Calculated properties

When the tin lead sulfide SnPb3S4 [No. 221] is calculated with MACE-MPA-0 (machine-learned potential) (remark: doubtful: the cell and its end members may not have kept one structure), the energy of mixing ΔE_mix (reference states: PbS and SnS, both in space group Fm-3m) is 4.100 meV per atom.

When the tin lead sulfide SnPbS2 [No. 123] is calculated with MS2 (remark: doubtful: it includes the strain energy of another functional's geometry), the energy of mixing ΔE_mix (reference states: PbS and SnS, both in space group Fm-3m) is 7.135 meV per atom.

We ran MACE-MPA-0 (machine-learned potential) on the tin lead sulfide Sn3PbS4 [No. 221] (remark: doubtful: the cell and its end members may not have kept one structure) and found that its energy of mixing ΔE_mix (reference states: PbS and SnS, both in space group Fm-3m) is 3.154 meV per atom.